Simulation summary

1. Ti₃W₃Al₂C₄ (space group P3m1, no. 156), molybdenum on the titanium site (site 3 of 3), 11.1% Mo substitution: r2SCAN+SOC mean density of states in a window of roughly ±0.4 eV centred on EF 0.431 states/eV per atom